compound & symmetry & case & theory & result \\
\hline
GeNi6Ga & No. 123 & - & LDA & DOS near E_F (about ±0.2 eV) 1.082 states/eV per atom; max. atomic spin moment m_s 0.000 μ_B \\
cubic BaFeO3 & - & uniaxial [001] strain of +2.4%, laterally clamped & r²SCAN & DOS near E_F (about ±0.2 eV) 0.137 states/eV per atom; spin polarization ratio near the Fermi energy 70.46 %; max. atomic spin moment m_s 3.479 μ_B; strain energy per atom 4.431 meV per atom; longitudinal stress in uniaxial tension (+) or compression (−) 5.233 GPa \\
Ca2Au4Zn3Ga & P-4m2 & -4.5% uniaxial strain along [110] & LDA & DOS near E_F (about ±0.2 eV) 0.408 states/eV per atom \\
K2TiN2 & No. 164 & - & HISS & DOS near E_F (about ±0.2 eV) 0.365 states/eV per atom; single-crystal elastic constant C11 152.5 GPa; single-crystal elastic constant C12 47.53 GPa; single-crystal elastic constant C13 3.23 GPa; single-crystal elastic constant C33 27.41 GPa; single-crystal elastic constant C44 -0.19 GPa \\
full-Heusler ZrCo2Ga & - & biaxial ε_∥ = +1%, (001) plane & rMS-RPBEl & DOS near E_F (about ±0.2 eV) 0.366 states/eV per atom; average Fermi velocity 3.740 10⁵ m/s; spin polarization ratio near the Fermi energy 87.77 %; max. atomic spin moment m_s 0.725 μ_B; strain energy per atom 2.217 meV per atom; half-trace of the in-plane stress tensor (compression negative) 2.497 GPa \\
Mn2V2Se3S3 & Pm & - & PBEsol & DOS near E_F (about ±0.2 eV) 0.684 states/eV per atom; spin polarization ratio near the Fermi energy -16.81 %; max. atomic spin moment m_s 2.740 μ_B \\
TaNbTe & No. 99 & - & r²SCAN+D3(BJ) & DOS near E_F (about ±0.2 eV) 0.727 states/eV per atom \\
Zr3S4Te2 & No. 156 & P = 4.5 GPa & r²SCAN & DOS near E_F (about ±0.2 eV) 0.231 states/eV per atom \\
AgCu2PSe4 & No. 111 & fixed AgCu2VSe4 cell & TASK & DOS near E_F (about ±0.2 eV) 0.785 states/eV per atom \\
SrNiPb2 & No. 63 & - & TM & DOS near E_F (about ±0.2 eV) 0.614 states/eV per atom \\
Ta3SiC & No. 63 & - & HISS & DOS near E_F (about ±0.2 eV) 0.301 states/eV per atom \\
Co3Al3Si & No. 166 & - & HISS & DOS near E_F (about ±0.2 eV) 0.220 states/eV per atom; spin polarization ratio near the Fermi energy 22.47 %; G_Hill 103.1 GPa; Young's modulus (Voigt–Reuss–Hill average) 259.7 GPa; single-crystal elastic constant C11 336.5 GPa; single-crystal elastic constant C12 124.9 GPa \\
FePtPdCu & F-43m & - & HSE06 & DOS near E_F (about ±0.2 eV) 0.423 states/eV per atom; spin polarization ratio near the Fermi energy -54.73 %; max. atomic spin moment m_s 3.731 μ_B \\
PuCoC2 & No. 38 & biaxial ε_∥ = +0.75%, (001) plane & PBEsol & DOS near E_F (about ±0.2 eV) 1.781 states/eV per atom; average Fermi velocity 0.806 10⁵ m/s; spin polarization ratio near the Fermi energy 87.17 %; max. atomic spin moment m_s 4.354 μ_B; strain energy per atom 1.085 meV per atom; half-trace of the in-plane stress tensor (compression negative) 1.946 GPa \\
VS2 & No. 164 & fixed SeS2 cell & r²SCAN+rVV10 & DOS near E_F (about ±0.2 eV) 0.702 states/eV per atom; average Fermi velocity 1.389 10⁵ m/s; spin polarization ratio near the Fermi energy 92.63 %; max. atomic spin moment m_s 1.342 μ_B \\
NbW2Ge2Si4 & Fmm2 & - & WC & DOS near E_F (about ±0.2 eV) 0.287 states/eV per atom \\